Formula  Symmetry  Method  Result
LiCo(CO3)(PO4)  P21, #4  r²SCAN+U  electric field gradient Vzz at Li 0.154 ×10²¹ V/m²; asymmetry parameter of the electric field gradient at Li 0.64; Li quadrupolar coupling constant CQ (absolute value) 0.149 MHz; maximum lithium nuclear quadrupole resonance (NQR) frequency 0.079 MHz; electric field gradient Vzz at Co -15.2 ×10²¹ V/m²; asymmetry parameter of the electric field gradient at Co 0.27
VRhIr6  P4/mmm  r2SCAN  electric field gradient Vzz at V -0.92 ×10²¹ V/m²; asymmetry parameter of the electric field gradient at V 0.00; V quadrupolar coupling constant CQ (absolute value) 1.16 MHz; maximum vanadium nuclear quadrupole resonance (NQR) frequency 0.249 MHz; electric field gradient Vzz at Rh 0.63 ×10²¹ V/m²; asymmetry parameter of the electric field gradient at Rh 0.00
AuAlTe2  P42/m, #84  r²SCAN+rVV10  electric field gradient Vzz at Al -0.34 ×10²¹ V/m²; asymmetry parameter of the electric field gradient at Al 0.00; Al quadrupolar coupling constant CQ (absolute value) 1.21 MHz; maximum aluminum nuclear quadrupole resonance (NQR) frequency 0.364 MHz; electric field gradient Vzz at Te -6.73 ×10²¹ V/m²; asymmetry parameter of the electric field gradient at Te 0.68
Ca6AlN5  P63/mcm, #193  r2SCAN  electric field gradient Vzz at Ca 2.86 ×10²¹ V/m²; asymmetry parameter of the electric field gradient at Ca 0.46; Ca quadrupolar coupling constant CQ (absolute value) 2.82 MHz; maximum calcium nuclear quadrupole resonance (NQR) frequency 0.590 MHz; electric field gradient Vzz at Al 8.01 ×10²¹ V/m²; asymmetry parameter of the electric field gradient at Al 0.00